First-principles data

| crystal | space group | functional | remark | heat of formation [eV atom⁻¹] | observed |
|---|---|---|---|---|---|
| Mo1 Se6 Sn1 Ti1 | P3m1 | rVV10 | - | -0.5 | - |
| As6 Ga4 In3 P1 | R3m | PET-OMat-S (machine-learned potential) | - | -0.3 | - |
| B4 Fe3 Mn1 | C2/c | MACE-MPA-0 (machine-learned potential) | - | -0.4 | - |
| Al1 In2 N3 | Cm | MACE-MPA-0 (machine-learned potential) | - | -0.4 | - |
| Cr1 F2 Mn1 O2 | Cmmm | r2SCAN | doubtful: it includes the strain energy of another functional's geometry | -2.5 | - |
| MgLaNi2As2 | P-3m1 | RPA@r²SCAN | - | -0.8 | - |
| CH3Cl | Cmc21 | rev-vdW-DF2 | doubtful: it includes the strain energy of another functional's geometry | -0.3 | - |
| B2 Ga1 Mn5 | I4/mcm | r2SCAN | doubtful: it includes the strain energy of another functional's geometry | -0.2 | - |
| NaCl-type tin monosulfide | - | r2SCAN | - | -0.4 | SnS (Pnma): formation enthalpy = -24 kcal/mol, or -0.52 eV/atom (298 K) |
| Au5 Ti3 | P4/mmm | PBEsol | - | -0.5 | - |
| Cu1 Mg1 O2 | I4mm | HSE06+D3(BJ) | doubtful | -1.4 | - |
| LaZr2Ir2 | I4/mmm | HSE06 | doubtful: it includes the strain energy of another functional's geometry | -0.9 | - |
| FrKGaAgCl6 | F-43m | TM | - | -1.5 | - |
| S2 Se6 V1 W3 | P-6m2 | rev-vdW-DF2 | - | -0.7 | - |
| F8 Gd1 Li2 Yb1 | I-4 | SevenNet-0 (machine-learned potential) | - | -3.4 | - |
| S1 Sc2 Te2 | R-3m | rev-vdW-DF2 | - | -1.5 | - |
| Fe7 Ni5 | Pmm2 | PBEsol | - | 0.0 | - |
| Br2 Cs1 H1 | I4/mcm | rSCAN | doubtful: it includes the strain energy of another functional's geometry | -1.3 | - |
| magnesium pyroarsenate | P-1 | r²SCAN-L | - | -1.9 | - |
| MoVS2Se2 | P-6m2 | LDA | doubtful: it includes the strain energy of another functional's geometry | -0.9 | - |
| Mo2 S3 Se3 Ta1 | Cm | rev-vdW-DF2 | doubtful: it includes the strain energy of another functional's geometry | -0.9 | - |
| Al1 Mo1 | C2/m | LDA | doubtful: it includes the strain energy of another functional's geometry | -0.1 | - |
| Hf4 S1 Se9 Ti1 | P3m1 | rVV10 | - | -1.3 | - |
| Cu1 Pd9 Sn2 | P4/mmm | LDA | doubtful: it includes the strain energy of another functional's geometry | -0.3 | - |
| As3 Ge2 Hg2 P1 | C2 | PET-OMat-S (machine-learned potential) | - | 0.0 | - |
| Se3 Ti2 | R-3m | HSE06 | doubtful: it includes the strain energy of another functional's geometry | -1.1 | - |
| Ca2MgAg4Ga3 | P-4m2 | HSE06 | - | -0.3 | - |
| Fe2Co5Ni5 | C2/m | BEEF-vdW | doubtful: it includes the strain energy of another functional's geometry | 0.0 | - |
| Pt2Ni3TiAl6 | Amm2 | PET-OMat-S (machine-learned potential) | - | -0.7 | - |
| Al3 In4 N4 Sb3 | R3m | PBEsol | - | 0.0 | - |
| Al1 Hg1 Zr2 | P4/mmm | SevenNet-l3i5 (machine-learned potential) | - | -0.4 | - |
| Al3 Ni1 Ti2 | Cmmm | MACE-MPA-0 (machine-learned potential) | - | -0.5 | - |